r²SCAN run on lanthanum indium silicide La₂InSi (Amm2) finished: G = 36.3 GPa, elastic modulus (E) = 90.3 GPa, Poisson's ratio = 0.25, crystallographic density Dx = 5.91 g/cm³, inverse volume compressibility = 59.2 GPa, universal elastic anisotropy (AU) = 0.43
r²SCAN run on Ca2Rh5ZnP2 (P4/mbm) finished: G = 60.2 GPa, elastic modulus (E) = 158 GPa, Poisson's ratio = 0.31, crystallographic density Dx = 7.70 g/cm³, inverse volume compressibility = 138 GPa, universal elastic anisotropy (AU) = 0.24
r²SCAN run on tellurium trioxide (Pnma) finished: G = 113 GPa, elastic modulus (E) = 257 GPa, Poisson's ratio = 0.14, crystallographic density Dx = 6.18 g/cm³, inverse volume compressibility = 116 GPa, universal elastic anisotropy (AU) = 2.5 [experiment: TeO3 (R-3c): density 5.1 g/cm³]
r²SCAN run on LaPt₂GeSi (P4/nmm) finished: G = 47.1 GPa, elastic modulus (E) = 127 GPa, Poisson's ratio = 0.35, crystallographic density Dx = 11.1 g/cm³, inverse volume compressibility = 144 GPa, universal elastic anisotropy (AU) = 0.83
r²SCAN+rVV10 run on Co(C₂H₈N₂)(C₂O₄) (P1̄) finished: G = 15.4 GPa, elastic modulus (E) = 40.4 GPa, Poisson's ratio = 0.31, crystallographic density Dx = 2.16 g/cm³, inverse volume compressibility = 27.1 GPa, universal elastic anisotropy (AU) = 8.6
r²SCAN run on Zr2ON2 (P1) finished: G = 99.6 GPa, elastic modulus (E) = 258 GPa, Poisson's ratio = 0.30, crystallographic density Dx = 5.76 g/cm³, inverse volume compressibility = 212 GPa, universal elastic anisotropy (AU) = 0.03
r²SCAN run on Ti-Co-Pt compound TiCoPt₂ (P4/mmm) finished: G = 126 GPa, elastic modulus (E) = 319 GPa, Poisson's ratio = 0.27, crystallographic density Dx = 14.7 g/cm³, inverse volume compressibility = 228 GPa, universal elastic anisotropy (AU) = 0.43
r²SCAN run on Sc4GeSiC (Cmcm) finished: G = 68.3 GPa, elastic modulus (E) = 166 GPa, Poisson's ratio = 0.22, crystallographic density Dx = 3.68 g/cm³, inverse volume compressibility = 98.3 GPa, universal elastic anisotropy (AU) = 0.41